At the vdW-DF level, Rb3CsS2 [P-4m2, tetragonal] shows a hole eff. mass (directional harmonic avg.) of 2.551 m_e.

At the DFT (LDA) level, Ag2MgSiSe4 [I-42m, tetragonal] (remark: doubtful) shows a hole eff. mass (directional harmonic avg.) of 0.231 m_e.